Calculated properties

dehydrated a-SiO2 (strained, exposed Si sites, 1.4 free OH nm⁻²), C atom (in C3H9Si; bonded to 3 H and Si; one of 3 alike) of reacted SiHMe3 (split into C3H9Si (on O) and H (on Si)), surface coverage 0.69 nm⁻² by r²SCAN+rVV10 (remark: one small patch, and a learned potential made the glass; the surface is metastable, as it has a lower form; other products may be lower) => shortest bond length C-H 1.09 Å, longest bond length C-H 1.10 Å, bond length C-Si 1.86 Å, height above the adsorbate-free surface's top heavy atom -0.1 Å